Computed values

Q: What does a collision-limit estimate on ωB97M(2)//PBE0-D3(BJ) give for the gas-phase reaction VPhCl3 → VCl3 + Ph (remark: not checked against measurements)?
A: The log10 of an upper bound on the high-pressure rate constant in s⁻¹ (200 °C) is -7.5, the log10 of an upper bound on the high-pressure rate constant in s⁻¹ (300 °C) is -3.0 and the log10 of an upper bound on the high-pressure rate constant in s⁻¹ (400 °C) is 0.3.

Q: What does DFT (PBEsol) give for O interstitial in a TiN(001)/amorphous HfO$_2$/TiN(001) stack (1.9 Å from the outermost electrode layer at interface 2, areal density 8.6×10¹³ cm⁻²) (remark: one site in one model; the defect moves or rebonds away from this site)?
A: The number of Bader electrons that the electrode gains from the defect is -0.77 and the Bader charge of the O atom is -1.24 e.

Task: estimate the ωB97M-V//ωB97X-D3(BJ) result for the AlCl3 + PH3 dissociation channel of the isolated AlCl3(PH3) molecule (remark: not checked against measurements).
Answer: bond dissociation energy at 0 K 0.73 eV

Task: estimate the LDA + Kubo-Greenwood on PBEsol geometries result for antisite disorder in Cu3Al (space group Pmmn) (long-range order parameter 0.75, where 1 is ordered and 0 random, atoms at rest, averaged over directions) (remark: not checked against measurements).
Answer: residual resistivity 11.4 μΩ cm